amorphous InGaZnO4 of low density (4.75 g/cm³), O atom (neighbours Zn at 1.94 Å (which has 4 O), In at 2.03 Å (5 O), In at 2.08 Å (3 O); 3.32 Å from the defect) at interstitial H (charge -1; as H on metal; nearest metals In at 1.7 Å, Zn at 2.8 Å, Ga at 3.6 Å and Ga at 3.8 Å) by HSE06 on r²SCAN geometries (remark: such values missed their lab check; a learned potential made the glass; usually not the lowest form at this charge) -> electric quadrupole coupling constant C_Q of the O-17 nucleus 5.35 MHz, quadrupole asymmetry parameter η 0.38
clean C54-TiSi$_{2}$(001), C atom (bonded to 3 H and C) of intact adsorbed BuSH, surface concentration Γ = 0.64 nm⁻² by r²SCAN ΔSCF on r²SCAN+rVV10 geometries (remark: not checked against measurements; the thin slab distorts; the surface is metastable, as it has a lower form) -> core-level C 1s binding-energy shift (relative to C bonded to 3 H and C in gaseous BuSH, after adding the adsorbate-free surface's work function) -1.41 eV, initial-state part of the C 1s shift (relative to C bonded to 3 H and C in gaseous BuSH, after adding the adsorbate-free surface's work function) 0.97 eV, final-state (screening) part of the C 1s shift (relative to C bonded to 3 H and C in gaseous BuSH, after adding the adsorbate-free surface's work function) -2.38 eV
AlN(0001) with Al on-top site coverages θ(OH) = 0.75 and θ(H$_{2}$O) = 0.25, band of the O-H stretch of hydrogen-bonded OH2 bonded to Al (the 2nd highest in wavenumber of 6 such; one mode per cell), cell area 1.0 nm² by DFT (PBEsol) (remark: the slab has an unscreened polarization field) -> average bond length for the stretching mode 1.027 Å
isolated neutral C–F atom pair, state: lowest found, energy reference: free atoms by scalar-relativistic PBE0 (remark: not checked against measurements) -> E$_{int}$ at R = 0.6 Å 72.88 eV, E$_{int}$ at R = 0.7 Å 33.74 eV, E$_{int}$ at R = 0.8 Å 13.40 eV, E$_{int}$ at R = 0.9 Å 2.843 eV, E$_{int}$ at R = 1 Å -2.415 eV, E$_{int}$ at R = 1.1 Å -4.818 eV